| formula | space group | case | theory | remark | result |
|---|---|---|---|---|---|
| SnSi$_5$ | P3m1 | Ge-for-Si substitution (GeSi) (site 5 of 10), 1 in 30 | HSE06 | - | density of states within about 0.4 eV of the Fermi level 0.051 states/eV per atom |
| Pd$_2$LaSb$_2$ | Cmme | Ca-for-La substitution (CaLa), 1 in 6 | r2SCAN | - | lattice constant a 6.595 Å; lattice constant b 6.606 Å; lattice constant c 10.53 Å; mean distance from the doped site to its 18 nearest neighbours 3.587 Å; change in volume per atom -0.165 % |
| Ni3Ti-type Pd$_3$Ti | - | - | TM | - | density of states within about 0.4 eV of the Fermi level 0.467 states/eV per atom |
| ordered Ta$_{0.25}$Nb$_{0.75}$Mo | P2/m | - | LDA | - | volume 16.0 Å³/atom |
| Al$_6$Co$_5$Fe(010) | Cmmm | 18.0 Å film | HISS | - | work function 4.62 eV |
| YPd2Sn | P63/mmc | neutral Sn-on-Y antisite, 32-atom cell, from the pure elements | MACE-MPA-0 (machine-learned potential) | - | formation energy 1.81 eV |
| In7N6As | P1 | neutral N vacancy (site 3 of 6), 28-atom cell, from the pure elements | LDA | doubtful: it includes the strain energy of another functional's geometry | formation energy 2.07 eV |
| fcc Ag | - | substitutional Al (AlAg), 1 in 27 | r2SCAN | - | substitution energy -0.06 eV |
| ZrTi$_2$HfO | P4/mmm | - | PBEsol+DMFT | - | largest lasting moment of a d shell in the paramagnet 0.153 μB; largest instantaneous moment of a d shell 1.607 μB; mass enhancement of the quasiparticles 1.141 |
| Fe$_2$CeP$_2$ | I4/mmm | Y-for-Ce substitution (YCe), 1 in 5 | r2SCAN+SOC | - | density of states within about 0.4 eV of the Fermi level 0.947 states/eV per atom |
| Al$_4$Ni$_2$MoNb | P$\bar{4}$m2 | neutral Mo-on-Al antisite defect (MoAl) (next to 4 Al, 2 Mo, 2 Nb and 4 Ni), 32-atom cell | r2SCAN+rVV10 | - | density of states within about 0.4 eV of the Fermi level 0.811 states/eV per atom |
| AlScO$_3$ perovskite | - | Ge-for-Al substitution (GeAl), 25% Ge | HSE06 | - | lattice constant a 5.268 Å; lattice constant b 7.412 Å; lattice constant c 4.968 Å; mean distance from the doped site to its 6 nearest neighbours 2.039 Å; change in volume per atom 4.870 % |
| NbZrSe$_2$Te$_2$ | P2/m | neutral Se-site vacancy (VSe), 24-atom cell, from the pure elements | r2SCAN+D3(BJ) | - | formation energy 2.31 eV |
| BiAgMg | - | (110)-oriented slab, about 12 Å thick, with Cu for the outermost Ag | BEEF-vdW | - | density of states within about 0.2 eV of the Fermi level 0.168 states/eV per atom |
| WPt6Cu | P4/mmm | Ni substituting for Cu, 1 in 4 | r2SCAN | - | density of states within about 0.4 eV of the Fermi level 0.650 states/eV per atom; spin polarisation near the Fermi level -6.57 %; net spin moment of the cell 2.055 μB; largest spin moment on one atom 1.198 μB |
| Mo$_2$TaTi | P4mm | - | mBEEF | doubtful: it includes the strain energy of another functional's geometry | formation energy -0.08 eV/atom |
| Rh$_3$Pu(111) | Pm$\bar{3}$m | 6.8 Å film | PBEsol | - | surface energy 2.09 J/m2 |
| TiSnAg$_2$S$_4$(110) | Pmn2$_1$ | 10.5 Å film | HSE06 | - | calculated smallest direct gap 2.317 eV |
| Ta$_2$SrNaO$_6$ | Cmmm | neutral Ta-site vacancy (VTa), 30-atom cell, from the pure elements | r2SCAN | - | formation energy 9.33 eV |
| Y3As2Bi | P-3m1 | (10-10) surface, 7.2 Å film | PBEsol | - | surface energy 1.63 J/m2 |
| Na$_3$HClF | C2/m | - | SevenNet-l3i5 (machine-learned potential) | - | shear modulus (Hill average) 14.71 GPa; Young's modulus (Hill average) 36.66 GPa; highest zone-centre vibration of the computed cell 878.3 cm⁻¹; Poisson's ratio (Hill average) 0.246; longitudinal speed of sound in a polycrystal 4.651 km/s; transverse speed of sound in a polycrystal 2.698 km/s |
| Zr2TiIn | P4/mmm | Nb substituting for Zr, 1 in 16 | r2SCAN+SOC | - | substitution energy 0.41 eV |
| VPt | P4/mmm | (110) surface, 17.0 Å film | LDA (VWN) | - | density of states within about 0.2 eV of the Fermi level 0.940 states/eV per atom |
| YAgS2 | C2/m | neutral S vacancy (site 2 of 2), 32-atom cell, from the pure elements | PBEsol | - | formation energy 3.06 eV |